ordered Hf₀.₅Zr₀.₅O₂ in R3̄m was studied in r²SCAN, where its energy per atom referenced to the I41/a structure equals 30.86 meV/atom.
the titanium niobium oxide TiNbO₄ in Cmmm was studied in DFT-LDA (remark: doubtful: it includes the strain energy of another functional's geometry), where its energy per atom referenced to the I41/a structure equals -85.37 meV/atom.